Simulation summary

| Compound | Symmetry | System | Functional | Remark | Result |
|---|---|---|---|---|---|
| monoclinic Ni2PdSn4 | C2/m | (0 0 1) face, 10.1 Å thick | HSE06 | doubtful: it includes the strain energy of another functional's geometry | surface energy σ 1.03 J m-2 |
| cubic CoCrMn2 | Fm-3m | - | r2SCAN | doubtful | N(E) within ~0.4 eV of EF 0.310 states/eV per atom; spin polarization near EF 85.61 %; maximum atom-resolved spin moment 3.417 Bohr magnetons |
| Al2AsSb | P3m1 | neutral As vacancy (site 2 of 2), 32-atom cell | r2SCAN | doubtful: the moment doesn't fit the electron count, so bands are partly filled on this k-mesh | total spin moment ms of the cell 0.778 Bohr magnetons; maximum atom-resolved spin moment 0.086 Bohr magnetons |
| Ga4Al2AsSb5 | C2 | (100) surface, 6.4 Å film | LDA | - | E_vac − E_VBM 4.90 eV |